Computed values

HSE12 predicts that the (100) surface plane of Rb₂BaSn₂Se₄ (C2/m) (8.1 Å thick film) has a theoretical minimum direct band gap of 2.374 eV.

HISS+SOC gives the (11-20) surface plane of ordered Cd₀.₂Zn₀.₈S₀.₄Te₀.₆ (R3m) (4.2 Å thick film) a theoretical minimum direct band gap of 3.556 eV.

HISS gives an atomically thin sheet of ordered InTe₀.₅Se₀.₅ (Cm) (2L) a theoretical minimum direct band gap of 2.302 eV and a harmonic mean of the directional hole effective masses of 2.249 m0.

HSE06 predicts that Sr₂RuH₆ (Fm-3m) has a theoretical minimum direct band gap of 3.697 eV.

HSE12s gives the (100) surface plane of PbTi₂O₅ (Pmmn) (5.6 Å thick film) a theoretical minimum direct band gap of 4.174 eV.

N12-SX gives the (010) surface plane of Ag₂Zn₂TeO₆ (C2/m) (4.6 Å thick film) a theoretical minimum direct band gap of 2.884 eV.

HSE06 predicts that ordered MoS₀.₅Te₁.₅ (Pmn2₁) has a theoretical minimum direct band gap of 1.304 eV.

rVV10 predicts that an atomically thin sheet of ordered Sn₀.₅Ge₀.₅S₀.₅Se₁.₅ (Cm) (layer number N = 1) (remark: doubtful: the gap is so narrow that the bands may be crossed or inverted) has a theoretical minimum direct band gap of 0.210 eV.

mBEEF predicts that Bi₂InS₄Cl (C2/m) has a theoretical minimum direct band gap of 2.204 eV.

r2SCAN gives the (11-20) surface plane of KPbP (P6₃mc) (6.2 Å thick film) a theoretical minimum direct band gap of 0.693 eV.

SOGGA gives the (010) surface of InAl2As3 (Cc) (6.2 Å film) a theoretical minimum direct band gap of 0.603 eV.

PBEsol gives KGeTe₃ (P-1) a theoretical minimum direct band gap of 0.723 eV.